LDA predicts that In2AlAs3 (I-4m2, No. 119) has a K0 of 64 GPa. SevenNet-l3i5 (machine-learned potential) predicts that Pb3HfTi2O9 (P4mm, No. 99) has a K0 of 57 GPa. GFN1-xTB (tight binding) predicts that ordered Sn0.375Si0.625 (Cmm2, No. 35) has a K0 of 73 GPa. PBE gives Mn2PdZn (P4/mmm, No. 123) (remark: not the ground state) a K0 of 106 GPa. PET-OMat-S (machine-learned potential) gives HfWGe2Si2 (C2) a K0 of 155 GPa. PET-OMat-S (machine-learned potential) gives Mg2LaPd9 (R-3m, No. 166) a K0 of 118 GPa. MACE-MPA-0 (machine-learned potential) gives InGaAl2O6 (R3) a K0 of 192 GPa. PET-OMat-S (machine-learned potential) gives RuCu3 (R-3m, No. 166) a K0 of 169 GPa. Experimentally, LiTaO3 (R3c) has a bulk modulus of 124.6 GPa (single crystal, 298 K, constant E, Reuss value from measured single-crystal elastic constants). r2SCAN predicts that LiNbO3-type LiTaO3 has a K0 of 134 GPa. PBE predicts that ordered Cd0.2Hg0.8S (I-4m2, No. 119) has a K0 of 51 GPa. PBE predicts that ordered CdSe0.5Te0.5 (R3m, No. 160) has a K0 of 39 GPa. MACE-MPA-0 (machine-learned potential) gives In4PO4I (C2/m) a K0 of 66 GPa.